Simulation summary

At the HSE level, Fe2InBr6Cl2 (P1, triclinic) shows a computed band gap of 1.41 eV.
According to r²SCAN, Rb2BaHgF8 (P2/m, monoclinic) has a size of the spin moment per mercury atom with spin-orbit interaction included of 0.54 μ_B and a total spin magnetization with SOC of 1.95 μB per formula unit.